DFT results

* YCu2ScTe2Se2 [R3m]: HSE06 formation energy from the elements -1.2 eV per atom
* cubic ScZrFe₄ [F4̄3m]: r2SCAN rigidity modulus 81 GPa, Young modulus 202 GPa
* CsLu2Zr2N5 [R-3m]: r2SCAN cell volume per atom 15 Å3/atom
* rhombohedral Ti₆TaC₇ [R3̄]: r2SCAN computed band gap Eg 0.0 eV
* hexagonal Na₃ScCl₆ [P6₃/mcm]: r2SCAN+rVV10 magnetic moment 0.0 μ_B/atom
* orthorhombic TlNbTeO₆ [Ima2]: r2SCAN bulk modulus B 107 GPa
* monoclinic Ni₃PdSi₄(012) slab [P2₁/m], spin polarization neglected: r2SCAN WF 4.8 eV
* trigonal Ba₂Sc₁₀Mg₆Zr₁₄SiC₁₉ [P3̄m1]: r2SCAN E_surf for the lowest-energy termination of the most easily formed face 0.50 J/m^2, work function Φ for the most stable facet and termination 2.36 eV
* orthorhombic Ti₃Ru₆AlSi₂ [Immm]: r2SCAN D_calc 8.58 g/cm³, signed distance to the hull of all other phases (positive above) -5 meV/atom, cohesive energy Ec 6.33 eV per atom, density of states at the Fermi energy 0.44 per eV per atom
* orthorhombic Cd₂TeSe [Cmmm]: HSE06 cell volume per atom 34 Å3/atom
* hexagonal Ni₂SnSb [P6̄m2]: r2SCAN rigidity modulus 60 GPa, Young modulus 155 GPa
* monoclinic Ca₂₄Mg₇PtO₃₂ [C2/m]: PBE0 computed band gap Eg 4.1 eV
* tetragonal AgCu₂TaTe₄(100) slab [P4̄2m]: r2SCAN+rVV10 γ_surf 0.5 J/m^2
* monoclinic Hf₂V₂Si₃ [P2₁/c]: r2SCAN formation energy from the elements -0.8 eV per atom
* triclinic YSb₃Si₄As₁₆Te₁₂ [P1]: r2SCAN magnetic moment 0.0 μ_B/atom
* tetragonal ScTiNi₂Pt₄ [I4/mmm]: r2SCAN magnetic moment 0.1 μ_B/atom
* Sc2Hf3B2C4 [R-3m]: r2SCAN bulk modulus B 207 GPa
* rhombohedral In₂Cr₃O₁₂(112̄6) slab [R3̄], spin polarization neglected: r2SCAN γ_surf 0.6 J/m^2
* monoclinic LuSnF₇ [P2₁/c]: DD-RSH-CAM with spin-orbit coupling computed DD-RSH-CAM direct–fundamental gap difference Eg,dir − Eg 0.00 eV
* rhombohedral CsRbNi₁₅In₁₃Sb₄ [R3m]: r2SCAN+rVV10 cell volume per atom 19 Å3/atom
* monoclinic Hg₂Au₁₁In₁₁Se₂₄ [P2]: HSEsol computed band gap Eg 1.9 eV
* rhombohedral LuNpO₄ [R3̄m]: r2SCAN largest site-resolved magnetic moment 1.81 μB, magnetization 0.31 T, FM stabilisation energy against the most favourable competing order 3.4 meV per magnetic atom
* LaGaTe2 [P21/m]: r2SCAN magnetic moment 0.0 μ_B/atom
* TlGaF6 [R-3]: an optimally tuned hybrid (PBE-based) tuned short-range Hartree–Fock exchange fraction 37.8 %, WF spread Ω for the orbital used to tune the hybrid 0.58 Å²
* Ag2Bi2SeS3 [Imm2]: r2SCAN+rVV10 D_calc 7.39 g/cm³, signed distance to the hull of all other phases (positive above) 45 meV/atom, cohesive energy Ec 3.19 eV per atom
* tetragonal LaReIrSi₂ [I4̄m2]: r2SCAN magnetic moment 0.0 μ_B/atom
* orthorhombic HZO [P2₁2₁2₁]: DD-RSH-CAM with spin-orbit coupling computed DD-RSH-CAM direct–fundamental gap difference Eg,dir − Eg 0.15 eV
* Y12Hf15N28 [R-3]: r2SCAN D_calc 9.65 g/cm³, signed distance to the hull of all other phases (positive above) 18 meV/atom, cohesive energy Ec 7.03 eV per atom, density of states at the Fermi energy 0.18 per eV per atom
* cubic KPrPd₆O₈ [Pm3̄]: r2SCAN formation energy from the elements -1.2 eV per atom
* tetragonal CaBe₈N₆ [I4/mmm]: r2SCAN formation energy from the elements -1.1 eV per atom
* cubic Ca₃MgSe₄ [Pm3̄m]: r2SCAN+rVV10 magnetic moment 0.0 μ_B/atom
* In3AsSe3 [Pm], (111) surface: r2SCAN+rVV10 γ_surf 0.5 J/m^2